aminated monoclinic HfO2(001) (bridging NH2: 3.8 nm⁻², bridging OH: 3.8 nm⁻²), F atom (in F5Mo; bonded to Mo; F-Mo 1.87 Å) of reacted MoF6 (split into F5Mo (on O) and F (on Hf)), coverage 0.95 × 10¹⁴ cm⁻²; PBEsol ΔSCF on r2SCAN+rVV10 geometries (remark: not checked against measurements; the surface is metastable, as it has a lower form; other products may be lower; less sure, as electrons probably drifted into a level that the hole pulls down); core-level F 1s binding-energy shift (relative to F bonded to Mo in gaseous MoF6): -4.49 eV